At the MACE-MPA-0 (machine-learned potential) level, rhombohedral ordered SnS<sub>0.5</sub>Se<sub>0.5</sub> in R-3m, rhombohedral (fixed Pb<sub>2</sub>SSe cell) shows a C<sub>44</sub> of 25.84 GPa, a polycrystalline Poisson's ratio ν (Hill average) of 0.262, a polycrystalline P-wave velocity of 3.488 km s⁻¹, a transverse wave speed c<sub>T</sub> in a polycrystalline solid of 1.982 km s⁻¹ and a Debye temperature derived from elastic moduli of 214.2 K.
According to PET-MAD-S 1.6+D3(BJ) (machine-learned potential), rhombohedral ordered RuGe<sub>0.75</sub>Si<sub>0.25</sub> in R3, rhombohedral has a C<sub>44</sub> of 59.66 GPa.
According to PET-OMat-S (machine-learned potential), B2SbAs in P-4m2 (on the lattice of B2SbP) has a C<sub>44</sub> of 125.7 GPa, a polycrystalline Poisson's ratio ν (Hill average) of 0.223, a polycrystalline P-wave velocity of 6.898 km s⁻¹, a transverse wave speed c<sub>T</sub> in a polycrystalline solid of 4.117 km s⁻¹ and a Debye temperature derived from elastic moduli of 552.5 K.
According to SevenNet-0 (machine-learned potential), Co3Pd in P-6m2 has a C<sub>44</sub> of 43.20 GPa, a polycrystalline Poisson's ratio ν (Hill average) of 0.349, a polycrystalline P-wave velocity of 5.152 km s⁻¹, a transverse wave speed c<sub>T</sub> in a polycrystalline solid of 2.484 km s⁻¹ and a Debye temperature derived from elastic moduli of 359.9 K.